The reaction B-O + HBr → B-Br + H-O of one molecule with one B-O bond in amorphous Si₂₈B₆P₄O₇₅ (BPSG, 3 B : 2 P : 14 Si) (at the transition state for a representative 1.36 Å B–O bond, attacked B coordinated by 3 O, leaving O by 1 B and 1 Si at 137° to the bond) was studied in r²SCAN+rVV10 (remark: the glass is a bond-switching model; the attacked bond doesn't fully break), where its q_Bader(attacked B) equals 2.43 e, its Bader charge on the leaving O atom equals -1.55 e, its Bader charge of the bromine from the molecule equals -0.60 e and its transferred-H Bader charge equals 0.55 e. Within r²SCAN+rVV10, the reaction B-C + CH3OH → B-OCH3 + H-C of one molecule with one B-C bond in amorphous SiBCN with 8% H (modelled as Si28B24N54C8H10) (at one 1.55 Å bond picked as typical, with the attacked B bonded to 2 N and 1 C, and the leaving C to 2 B and 2 Si at angles of 99°, 111° and 118° to the bond, in the product) (remark: the glass is a bond-switching model) is found to have a q_Bader(attacked B) of 2.32 e, a Bader charge on the leaving C atom of -2.15 e, a Bader charge of the oxygen from the molecule of -1.39 e and a transferred-H Bader charge of 0.04 e. Within r²SCAN+rVV10, the reaction B-O + HCl → B-Cl + H-O of one molecule with one B-O bond in borosilicate glass with an atomic ratio B:Si = 4:15 (modeled as Si₃₀B₈O₇₂) (encounter complex at a reactive B–O bond of 1.37 Å, one chosen for a low product, attacked B bound to 3 O, leaving O bound to 2 B, angle 130° to the bond) (remark: the glass is a bond-switching model) is found to have a q_Bader(attacked B) of 2.44 e, a Bader charge on the leaving O atom of -1.63 e, a Bader charge of the chlorine from the molecule of -0.32 e and a transferred-H Bader charge of 0.32 e. Within r²SCAN+rVV10, the reaction B-N + H2S → B-SH + H-N of one molecule with one B-N bond in sp²-bonded amorphous BN (before the molecule approaches the B of one BN3 unit, at a typical 1.46 Å bond whose leaving N is shared by 3 B at 121° and 129° to it) (remark: the glass is a bond-switching model) is found to have a q_Bader(attacked B) of 2.26 e and a Bader charge on the leaving N atom of -2.27 e.